crystal; system; method; remark; In 3d5/2 core-level binding energy (CLBE, from the surface's pre-adsorption vacuum level, aligned to one measured peak) [eV]
bare bixbyite In2O3(111); "surface In atom (bonded to 4 O, and to 2 F of the adsorbate; 1.0 Å below the adsorbate-free surface's top heavy atom) beside reacted WF6 (split into F5W (on In and O) and F (on In)), coverage 0.56 per nm²"; r2SCAN ΔSCF on r2SCAN+rVV10 geometries; "its lab check passed, but had no case like this; its calibration, in a metal, may not carry over; other products may be lower"; 449.80